DFT results

crystal & space group & system & functional & remark & result \\
\hline
beta-Si3N4 & P63/m & Hf on Si's site next to O on N's site, charge 0, spin 1/2, on the N site with 3 Si at a mean 1.73 Å, about Cs symmetry, nucleus: Si with 1 O at 1.70 Å and 3 N at 1.70 to 1.75 Å, 2.96 Å from the atom with the most spin & HSE06 & this charge is never the stable one; the isotropic part lacks core polarization & ²⁹Si a$_{iso}$ -11.7 MHz; ²⁹Si anisotropic hyperfine parameter b (with A∥ = a + 2b) -0.65 MHz \\
dimolybdenum carbide (Mo$_{2}$C) & Pbcn, #60 & Cr at the Mo position & optB86b-vdW on r²SCAN geometries & not checked against measurements & defect formation energy of dissolved Cr, chemical potentials fixed by bulk Cr and bulk Mo 0.36 eV \\
CCCC(C)O on Al/Cu-terminated θ-CuAl$_{2}$(101) & - & - & RPBE//rev-vdW-DF2 & the same calculation in rev-vdW-DF2 missed its lab check & formation energy relative to CH$_{4}$(g), H$_{2}$O(g) and H$_{2}$(g) 10.81 eV \\
diffusion of the O self-interstitial along the (111) twin boundary in monoclinic HfO2 & - & charge -2 & r2SCAN & this method missed its lab check; no finite-size charge correction; the two grains differ in potential & migration barrier along [1$\bar{1}$0] 1.74 eV; in-plane diffusion barrier ⊥ [1$\bar{1}$0] 1.90 eV; lowest-direction migration energy relative to bulk 1.51 eV \\